With AM05, we obtain for Va<sub>Nb</sub><sup>×</sup> in NbK<sub>3</sub>Se<sub>2</sub>Te<sub>2</sub> (space group Fmm2, #42) (32-site supercell) a total magnetic moment per cell of 0.999 μB and a maximum local spin moment of 0.185 μB.